r2SCAN-D4/SMD//B3LYP-D4 with no outer waters predicts that the aqueous conversion of [Bi(H3SiO4)2(H2O)3]⁺ (roughly square pyramidal, singlet, ligand bound by 2 O, protonated at O ×6) to [Bi(H3SiO4)2(H2O)4]⁺ (octahedral, singlet, ligand bound by 2 O, protonated at O ×6) (balanced by liquid water; ligand, in any protonation state: silicate) (remark: not checked against measurements) has a standard Gibbs energy change at 25 °C of 11.9 kJ mol⁻¹. optB88-vdW//rev-vdW-DF2 predicts that the reaction Ti(N(CH3)2)2Cl2* → Ti(N(CH3)2)Cl2* + N(CH3)2* on Al-terminated γ-TiAl(110) precovered with 17.5 Al per nm² (periodic surface cell of 1.37 square nanometres) (remark: the same calculation in rev-vdW-DF2 missed its lab check on clean surfaces' barriers) has an activation energy (E_a) relative to the adsorbed reactant state of 0.39 eV, an E_TS − E(gas-phase reactant) of -1.25 eV and a ΔΔE_TS (covered − clean, each vs. gas phase) of 0.48 eV. rev-vdW-DF2 predicts that the band of the C-H stretch of CH bonded to three C (16 modes per cell) on H-terminated diamond(111) (one H per surface C atom) (slab model with a cell area of 0.9 nm²) has a mean bond distance of the stretching bonds of 1.115 Å. HSE06 ΔSCF on r2SCAN geometries predicts that the C-Hf pair (C(Al)–Hf(Al)) in alpha-aluminum oxide (charge +2, atom: Hf with 6 O at 2.02 to 2.06 Å, part of the defect) (remark: such values missed their lab check, which had only other elements; the frozen core may make Hf's shifts 10 to 20% too large) has a Hf 4f BE shift referenced to the hafnium-on-aluminum defect with charge +1 of -0.44 eV. rev-vdW-DF2 on r2SCAN+rVV10 geometries gives one Se atom on free-standing graphene with a single C vacancy whose 3 rim atoms are replaced by N (remark: r2SCAN+rVV10 missed the one such barrier measured; bonds of the sheet break open; partly strain, at r2SCAN+rVV10's lattice constant) an energy at the translocation transition state referenced to the gas-phase atom of 1.62 eV. r²SCAN gives a Zn atom (bonded to 4 O; 3.81 Å from the defect) at an O vacancy (charge +2; the missing O was bonded to 4 In; nearest metals In at 2.6 Å, In at 2.7 Å, In at 2.7 Å, In at 2.8 Å and Zn at 3.4 Å) in amorphous indium-zinc oxide (1:1 In:Zn) (remark: such values missed their lab check; a learned potential made the glass; includes a lasting rearrangement of the glass) an electric quadrupole interaction constant C_Q(⁶⁷Zn) of -23.6 MHz and an asymmetry parameter η of the electric field gradient tensor of 0.69. HSE06 on r2SCAN geometries predicts that an O atom (bonded to 3 In and 1 Zn; 2.33 Å from the defect) at an O vacancy holding one H (charge -1; as H on metal; the missing O was bonded to 3 In; nearest metals In at 1.7 Å, In at 1.8 Å, In at 2.2 Å, Zn at 3.1 Å and In at 3.2 Å) in amorphous InGaZnO4 (a-InGaZnO4) (remark: such values missed their lab check; a learned potential made the glass; it may ionize in a larger cell; metals trap two of the electrons, and in HSE06 such forms are almost never as stable as charge +1) has a C_Q(¹⁷O) of -2.57 MHz. PBEsol on r2SCAN+rVV10 geometries gives an unsupported (011) nanosheet comprising 8 cationic layers of orthorhombic Pca21-HfO2 (polar axis along c, 2 O per surface replaced by 2 F each, per 37 Å² cell) (remark: not checked against measurements; includes the effect of the field from its faces' net charge; the bare film is only metastable) a ΔE_rxn per O exchanged for 2 F (clean-slab reference, HF consumed, H2O formed, negative if favored) of -2.242 eV. RPBE//rev-vdW-DF2 predicts that the reaction HCOOH* → HCO* + OH* on Ru(10-15) precovered with 1.2 dmbd per nm² (1.69 nm² cell, dmbd: 2,3-dimethylbutadiene) (remark: the clean surface's cell may differ in width) has a ΔΔE_TS (covered − clean, each vs. gas phase) of 0.01 eV. r²SCAN predicts that Cl on the Ni sublattice at the coincidence-matched interface of Si-terminated NiSi2(111) and N-terminated TiN(111) (substituting for Ni 1.7 Å from the interface plane, one solute atom per 0.88 nm², matched at 7:12 surface cells, rotated by 10.9°, TiN strained by -2.8% and -2.8%) (remark: not checked against measurements; an idealized interface, with no sites tried inside the TiN) has a solute binding energy relative to a substitutional site in bulk NiSi2, negative if bound of -3.35 eV. PBEsol on HSE06 geometries gives the Ga-Cr pair (Ga(Si)–Cr(i)) in diamond cubic silicon (charge +1, spin 2, about Cs symmetry, nucleus: Cr with 1 Ga at 2.46 Å and 9 Si at 2.52 to 2.82 Å, part of the defect and with the most spin) (remark: not checked against measurements) a ⁵³Cr quadrupole coupling constant of 9.35 MHz. G0W0@ωB97X-D3(BJ)//ωB97X-D3(BJ) gives gaseous NbCl5(SMe2) (name: pentachloro(dimethyl sulfide)niobium) (remark: not checked against measurements) an E_B of occupied level 7 (numbered from the HOMO, degenerate levels grouped) of 13.2 eV, an E_B of occupied level 8 (numbered from the HOMO, degenerate levels grouped) of 13.5 eV, an E_B of occupied level 9 (numbered from the HOMO, degenerate levels grouped) of 13.7 eV, an E_B of occupied level 10 (numbered from the HOMO, degenerate levels grouped) of 13.9 eV, an E_B of occupied level 11 (numbered from the HOMO, degenerate levels grouped) of 15.2 eV and an E_B of occupied level 12 (numbered from the HOMO, degenerate levels grouped) of 15.6 eV. r²SCAN predicts that Mo_i in amorphous La2Si2O7 (in the +1 charge state, mean over the most stable site of each cell) (remark: a learned potential made the glass) has a net Bader charge of Mo of 0.96 e and a total spin moment of the cell of 3 μ_B. r2SCAN+rVV10 predicts that an O atom (bonded to C and Al) of intact adsorbed Al(OEt)3 on α-cristobalite SiO2(101) surface with 4.9 single silanol groups per nm² (adsorbed at a surface density of 0.61 × 10¹⁴ per cm²) has an O–C bond length of 1.40 Å, an O–Al bond length of 1.69 Å and a height z (z = 0 at the top heavy atom of the adsorbate-free surface) of 2.9 Å. r²SCAN gives vacancy-mediated Ir diffusion in nickel monosilicide (NiSi) (Pnma) (Ni sublattice, paired with V_Ni, lattice parameters b < a < c) a Bader charge on Ir at the saddle point of -1.85 e, an Ir magnetic moment at the saddle point of 0 μ_B, a relaxation volume at the saddle point of 4.8 Å³, a nearest iridium-silicon distance at the transition state of 2.27 Å and a nearest iridium-nickel distance at the transition state of 2.79 Å. r²SCAN predicts that substitutional C on the As site at the As-core 30° Shockley partial in boron arsenide (BAs) (F-43m) (Burgers vector 1/6⟨112⟩, line along ⟨110⟩, glide plane (111), core structure: glide set, with its core atoms paired along the line, one defect per 13.5 Å of line) has a d_NN(C), bulk, q = -1 of 1.72 Å and a q_Löwdin(C), bulk, defect charge -1 of -0.32 e.